[PBE] BaBe2SbAs [P4/mmm]: magnetic moment = 0.00 μB/atom